Simulation summary

Compound & Symmetry & Method & ρ × λ (worst axis) [×10⁻¹⁶ Ω m²] \\
\hline
Sc2MgIr5B2 & P4/mbm & DFT-r2SCAN & 26.6 \\
SrPtSn$_{4}$ & Cmcm & DFT-r2SCAN & 20.7 \\